Compound & System & Theory & Remark & Band position (harmonic approximation) [1/cm] \\
\hline
β-Si3N4(10-10) functionalized with NH2 at 4.5/nm² and NH at 4.5/nm² & band of the Si-N stretch of NH2 bonded to Si (mixed with the motion of the slab's own bonds; one mode per cell) at the reacting site after the step N-H* + SiMe3(NMe2) → N-SiMe3* + HNMe2, cell covering 1.3 square nanometres & DFT (PBEsol) & such values missed their lab check in r2SCAN+rVV10; the product may have lower forms & 814 \\